DFT results

Calculations on the gas-phase ion-pair formation e⁻ + Ir(Me-amd) → Ir⁻ + Me-amd⁺ (rearranged) + e⁻ (Me-amd: N,N'-dimethylacetamidinato) with ωB97M-V//ωB97X-D3(BJ) (remark: not checked against measurements) yield a minimum energy thermochemically required for the reaction at 0 K of 9.71 eV.
Calculations on PdTeI [No. 131] (r2SCAN-optimized geometry) with r2SCAN with spin–orbit coupling (remark: without dispersion, so weakly bound layers or chains may lie too far apart) yield an a-axis ρ₀λ figure of merit in the constant-mean-free-path approximation of 231 ×10⁻¹⁶ Ω m², a ρ₀λ product along c (constant mean free path approximation) of 10.2 ×10⁻¹⁶ Ω m² and a constant-mean-free-path ρλ (harmonic mean over the three principal axes) of 28.1 ×10⁻¹⁶ Ω m².
With r2SCAN, we obtain for a Zn atom (bonded to 3 O; to 4 O without the defect; 1.85 Å from the defect) at an O vacancy holding one H (charge -1; as H on metal; the missing O was bonded to 1 Ga and 3 Zn; nearest metals Zn at 1.5 Å, Zn at 1.6 Å, Zn at 1.8 Å, Zn at 2.0 Å and Zn at 3.3 Å) in Ga-Zn-O in the amorphous phase (Ga:Zn at. ratio 1:2) (remark: not checked against measurements; a learned potential made the glass; metals trap two of the electrons, and in HSE06 such forms are almost never as stable as charge +1; without the cell's charged background, about 0.2 eV higher per unit of positive charge; with the core hole its sign may differ) an initial-state ΔBE(Zn 1s) vs. the Zn mean in the defect-free film of 0.55 eV and a Zn 1s BE shift (initial state only, same atom, defective minus pristine) of 0.80 eV.
With HSE06-D3//r2SCAN+rVV10, we obtain for NO adsorbed on fluorinated rutile TiO2(110), with 5.2 terminal F and 5.2 bridging F per nm² (coverage 0.87 per nm², intact) (remark: not checked against measurements; the program warned about an electronic state; the gap nearly closes, so it's sensitive to the cell and method; depends on the slab's thickness; the surface is metastable, as it has a lower form) an Ead (negative values indicate attraction to the surface) of -0.15 eV.
Calculations on interstitial N at the coincidence interface of Si-terminated CoSi2(111) with N-terminated wurtzite AlN(000-1) (areal solute density 1/1.10 nm⁻², commensurate 9:13 surface cells, θ = 13.9°, ε(AlN) = 0.7%, 0.7%) with r2SCAN (remark: not checked against measurements; an idealized interface, with no sites tried inside the AlN) yield a minimum segregation energy over all sites, referenced to an interstitial site in bulk CoSi2 (negative = attractive) of -2.32 eV.
Calculations on the reaction CH2C(O)CHC(C)O* → CH2C(CH)O* + CCO* on Ru(10-11) with RPBE//rev-vdW-DF2 (remark: not checked against measurements) yield a reaction energy E_rxn, non-interacting separate adsorbates of -0.39 eV.
With HSE06 + transition-state theory with a kT/h prefactor, we obtain for three-coordinated Si defect (2 × Si, 1 × O neighbors) near the interface of Si(001) with a SiO2/HfO2 stack, SiO2 next to the Si (0.5 Å into the Si from interface 4, the lower (001) face of Si against SiO2, total charge 0, reaction: Si-H + NH3 → Si-NH2 + H2) (remark: one path at one site in one model; the molecule starts bonded to another atom; not checked against measurements) a log₁₀ of the forward reaction rate (s⁻¹) including zero-point energy at 125 °C of -18.4 and a log₁₀ of the forward reaction rate (s⁻¹) including zero-point energy at 400 °C of -5.4.
Calculations on a substitutional iron impurity at the indium site (FeIn) in ZnInGaO4 (indium gallium zinc oxide) [No. 160] (modeled as ordered, net defect charge +2 e, 2S = 3, defects at 1 × 10²⁶ m⁻³, scattering by free carriers omitted) with r2SCAN + T-matrix and Boltzmann transport (remark: this method missed its lab check on dopants that give free carriers; the defect's scattering is probably a little low; leaves out scattering by the defect's spin or reorientation; the change in the bonds probably reaches beyond the atoms calculated; the real, disordered material conducts heat much less well) yield an in-plane (⊥ c) lattice thermal conductivity at 300 K of 21.5 W/mK and a phonon thermal conductivity parallel to the c-axis at T = 300 K of 17.0 W/mK.
With HSE06, we obtain for C on Si's site next to interstitial Cu in α-quartz SiO2 [P3221] (in its lowest form at each charge) (remark: the supercell may bias an open shell's anisotropy; not checked against measurements) a hydrostatic strain-induced shift in formation energy for charge state q = +2 at ΔV/V = -1.5%, with EF at the valence band maximum of -39 meV, a hydrostatic strain-induced shift in formation energy for charge state q = +2 at ΔV/V = +1.5%, with EF at the valence band maximum of 49 meV, a ΔE_form (-2% biaxial strain, (001) plane, q = +2, EF at VBM) of -59 meV, a ΔE_form (+2% biaxial strain, (001) plane, q = +2, EF at VBM) of 104 meV, an E_form(ε = -1%) − E_form(ε = 0), uniaxial σ ∥ [100], q = +2, EF = EV, lowest-energy orientation of -41 meV and an E_form(ε = +1%) − E_form(ε = 0), uniaxial σ ∥ [100], q = +2, EF = EV, lowest-energy orientation of 21 meV.
With HSE06 on r2SCAN+rVV10 geometries, we obtain for Ga-substituted Al0.75Sc0.25N in the layered hexagonal phase, kept flat, with Ga at 16.7% cation-site occupancy (lattice-matched in plane to wurtzite (0001), biaxially strained by +1%, one SQS supercell (Al28Sc12Ga8N48)) (remark: not checked against measurements) a ΔE vs. wurtzite film of 267.1 meV per formula unit.
With PBEsol, we obtain for wurtzite Al0.75Sc0.25N with Hf on 2.08% of the cation sites and C on 2.08% of the anion sites (stress-free, one quasi-random Al35Sc12HfCN47 cell, single domain) (remark: not checked against measurements) a piezoelectric coefficient e33 of 2.57 C m⁻², a piezoelectric coefficient e31 of -0.77 C m⁻², a piezoelectric coefficient e15 of -0.26 C m⁻² and an effective piezoelectric stress coefficient e31,f of a clamped film of -2.35 C m⁻².
With r2SCAN ΔSCF on r2SCAN+rVV10 geometries, we obtain for a surface O atom (bonded to 4 Zn; 1.7 Å below the surface's top heavy atom; one of 6 alike) of hydroxylated wurtzite ZnO(0001) with a bridging OH density of 5.6 × 10¹⁴ cm⁻² (remark: the slab has an unscreened polarization field; the slab's own field lowers the top's lines by roughly 0.2 eV against the substrate's) an O 1s CLS relative to the substrate component of 0.01 eV and an initial-state part of BE(O 1s) − BE(substrate O 1s) of 0.08 eV.
Calculations on H loss from cyclic C(CH2CH3)(SiH)CHCHCHCH* to cyclic C(CH2CH3)(Si)CHCHCHCH* and adsorbed H on Si-terminated CoSi2(111) with r2SCAN+rVV10//rev-vdW-DF2 (remark: not checked against measurements) yield a reaction energy E_rxn, non-interacting separate adsorbates of -0.43 eV.
Calculations on HfNi2Si2 [No. 139] with TASK (remark: not checked against measurements) yield an a-axis ρ₀λ figure of merit in the constant-mean-free-path approximation of 12.1 ×10⁻¹⁶ Ω m², a ρ₀λ product along c (constant mean free path approximation) of 7.09 ×10⁻¹⁶ Ω m² and a directionally averaged resistivity–mean free path product, constant-λ approximation of 9.80 ×10⁻¹⁶ Ω m².
With rev-vdW-DF2 with HSE06 band edges, we obtain for a substitutional palladium impurity at the silicon site (PdSi) in sinoite (disilicon dinitride oxide) (chemical potentials referenced to the elemental phases) (remark: not converged with the cell's size; not checked against measurements) a defect formation enthalpy with the Fermi energy at midgap of 7.93 eV and a most stable charge state with the Fermi level at midgap of -1 e.
With PBEsol on r2SCAN+rVV10 geometries, we obtain for a free-standing (001) slab of nonpolar orthorhombic (Pbcn) ZrO2 with 6 cation layers (indices for (a, b, c) = (5.0, 5.6, 5.2) Å, 2 H2O(ads) per 28 Å² on each side) (remark: not checked against measurements; the Pbcn crystal isn't quite a minimum; it may have no barrier to the lower form; sensitive to the arrangement of H; only metastable) an absolute value of the vacuum-level discontinuity across the film of 0.00 eV.
With HSE06, we obtain for nickel at an interstitial site (Ni(i)) in wurtzite gallium nitride [No. 186] (charge +1, spin 1/2, about Cs symmetry, nucleus: N with 4 Ga at 1.94 to 2.07 Å and 1 Ni at 1.98 Å, 1.98 Å from the atom with the most spin, mean of 2 alike) a smallest-magnitude principal value of the ¹⁴N hyperfine tensor of 4.37 MHz, an intermediate-magnitude principal value of the ¹⁴N hyperfine tensor of 4.70 MHz, a largest-magnitude principal value of the ¹⁴N hyperfine tensor of 10.3 MHz and a core contribution to A_iso(¹⁴N) of -1.09 MHz.
With RPBE//rev-vdW-DF2, we obtain for the dissociation of cyclo[CH(SiI3)CHCHCHCH]* into cyclo[CH(SiI2)CHCHCHCH]* and I* on the Si-terminated (011) surface of MnP-type RhSi (axes b < a < c) (remark: not checked against measurements) a reaction energy E_rxn, non-interacting separate adsorbates of -1.48 eV.
With HSE06 ΔSCF on r2SCAN+rVV10 geometries, we obtain for a C atom (bonded to H, O and 2 C) of intact adsorbed iPrOH on pristine monoclinic HfO2(-111) (coverage = 0.76/nm2) (remark: its lab check passed, but had no case like this) a binding energy Eb of the carbon 1s level with respect to the vacuum level of the surface without adsorbates (calibrated to one measured line) of 291.99 eV.
Calculations on one F atom replacing one O atom in amorphous Ga-Zn oxide (Ga:Zn atomic ratio 1:1) (charge -1, as a fluoride ion, with two electrons trapped near it, with F bonded to Zn at 1.98 Å, Zn at 2.09 Å, Zn at 2.11 Å) with r2SCAN (remark: a learned potential made the glass) yield a highest harmonic vibrational frequency of the defect atoms (host fixed) of 373 1/cm and a Bader partial charge on that fluorine of -0.79 e.
Calculations on the gas-phase reaction SiH3(NSi2H6) + HF → SiH2F(NSi2H6) + H2 (NSi2H6: disilylamido) with transition-state theory on ωB97M-V//PBE0-D3(BJ) (remark: not checked against measurements; the barrier from the reactants' complex may be much higher) yield a log10 k_eff (s⁻¹) per molecule at 100 Pa co-reactant pressure and 200 °C of -8.8, a log10 k_eff (s⁻¹) per molecule at 100 Pa co-reactant pressure and 300 °C of -6.8 and a log10 k_eff (s⁻¹) per molecule at 100 Pa co-reactant pressure and 400 °C of -5.3.
With transition-state theory on rev-vdW-DF2//r2SCAN+rVV10, we obtain for MoCl5 adsorbed on a full inhibitor layer of acetic acid (bound by AcOH → C2H3O2* + ½ H2; 7.2 per nm²) on clean Pt(111) (lateral cell area: 1.67 nm²) (remark: not checked against measurements; each molecule is taken to wait as the bound ion; the adsorbed precursor is ionized, so this holds only at about one per cell; with estimated vibrations) an Arrhenius activation energy of molecular desorption at 400 °C of 1.03 eV, a common logarithm of k_des in s⁻¹ for the molecularly adsorbed species leaving intact at 250 °C of 6.9, a common logarithm of k_des in s⁻¹ for the molecularly adsorbed species leaving intact at 400 °C of 9.2 and a common logarithm of k_des in s⁻¹ for the molecularly adsorbed species leaving intact at 550 °C of 10.6.
With ωB97M-V//ωB97X-D3(BJ), we obtain for cleavage of the Si(CF3)Cl2–Cl bond in gas-phase Si(CF3)Cl3 (remark: not checked against measurements) a BDE(0 K) of 4.81 eV.
Calculations on a pair of neutral He and V atoms in vacuum (lowest state found, head-on (180° c.m. scattering), c.m. energies) with scalar-relativistic PBE0 (remark: not checked against measurements) yield a distance of closest approach at 1000 eV of 0.2131 Å and a distance of closest approach at 3000 eV of 0.1107 Å.